| Formula | Symmetry | Case | Theory | Result | measured |
|---|---|---|---|---|---|
| Ba2SiTe4 | P21 | - | r²SCAN | density 5.03 g/cm³; formation energy with respect to competing phases -4 meV atom⁻¹; E_coh per atom 3.83 eV atom⁻¹ | Ba2SiTe4 (monoclinic, P21/m): density = 5.2 g/cm³ (calculated from lattice parameters, X-ray) |
| PrPd4Sb2 | P42/mnm | (211) surface | r²SCAN | work function 4.32 eV | - |
| Ag2BeSnTe4 | I-42m | - | Boltzmann equation in r2SCAN | relative coherence contribution to the lattice thermal conductivity at 300 K (BTE, r2SCAN) 3.65 %; mean relative phonon linewidth at 300 K (BTE, r2SCAN) 2.72 % | - |
| Ba4Zr3TiO12 | P4/mmm | - | HSE | calculated bandgap 3.33 eV | - |
| ordered Hg0.25Zn0.75S | Pmn21 | - | r2SCAN's bands fitted to HSE06's (with spin-orbit coupling) | HSE06 band gap of the underlying bands, including spin–orbit coupling 2.40 eV | - |
| VSeBr | I-4m2 | - | r²SCAN | heat of formation -1.08 eV atom⁻¹ | - |
| Sc2Ni2In | P4/mbm | - | r²SCAN | r.m.s. velocity on the Fermi surface 3.89 10⁵ m/s | - |
| (110)-oriented beta-CoAl surface | - | - | r²SCAN | γ_surf 2.39 J m⁻² | - |
| Na2AuP | Cmcm | - | HSE | calculated bandgap 0.76 eV | - |
| Sr2Cu2ZrS5 | C2/m | temperature: 900, bands: hse06, doping: 19 | Boltzmann transport at a constant relaxation time (r2SCAN's bands fitted to HSE06's, with spin-orbit coupling) | thermoelectric power from the band structure alone for 10¹⁹ holes/cm³ at 900 K 503 uV/K; m*_cond (10¹⁹ holes/cm³, 900 K) 1.11 m₀; Fermi surface complexity factor at a hole concentration of 10¹⁹ cm⁻³ and 900 K 1.9; peak thermoelectric power factor (PF) for holes at 900 K with a constant relaxation time of 10 fs 42.2 μW/(cm K²); maximum p-type power factor along the best axis at 900 K (τ = 10 fs) 60.1 μW/(cm K²); p-type power factor anisotropy at 900 K (best-axis peak over worst-axis value at the same doping) 6.3 | - |
| Sc2Co2Ni15 | R-3m | - | r²SCAN | net magnetic moment μ 0.59 Bohr magnetons per atom | - |
| TaO2F | C2/c | - | r2SCAN+U | density 6.62 g/cm³; formation energy with respect to competing phases 159 meV atom⁻¹ | - |